When K3Lu3Se4S2 [C2/m] is calculated with PET-MAD-S 1.6 (machine-learned potential), the ΔH$_f$ is -2.02 eV/atom.
When Ag2 Ge1 O3 [P2$_1$2$_1$2$_1$] is calculated with r2SCAN+D3(BJ), the ΔH$_f$ is -0.98 eV/atom.
We ran PBEsol on PtPd3 [P-6m2] and found that its ΔH$_f$ is 0.01 eV/atom.
We ran LAK on AuAlSe2 [P2/c] (remark: doubtful: it includes the strain energy of another functional's geometry) and found that its ΔH$_f$ is -0.58 eV/atom.
When LiAsF6 [Fm-3m] is calculated with r2SCAN+D3(BJ)-ATM, the ΔH$_f$ is -2.58 eV/atom.
When Ba2 Br2 O2 Zn1 [C2/m] is calculated with optB86b-vdW (remark: doubtful: it includes the strain energy of another functional's geometry), the ΔH$_f$ is -2.43 eV/atom.
We ran WC on CsLiCl2 [P4/nmm] (remark: doubtful: it includes the strain energy of another functional's geometry) and found that its ΔH$_f$ is -1.95 eV/atom.
When ordered Cs$_{0.5}$Na$_{0.5}$MgSb [P$\bar{3}$m1] is calculated with vdW-DF3-opt2, the ΔH$_f$ is -0.55 eV/atom.